Computed values

Ir2Cu3Al3 [P3m1], (11-20) surface, 10.4 Å film
functional: r2SCAN
work function: 4.72 eV

BaHAt [P4/nmm]
functional: HSE06
calculated band gap: 3.49 eV

Hf3O [P6322]
functional: PBEsol
formation energy: -1.41 eV/atom

MnIr4 [I4/m], (110) surface, 12.7 Å film
functional: HSE06
remark: not the ground state
calculated band gap: 0.00 eV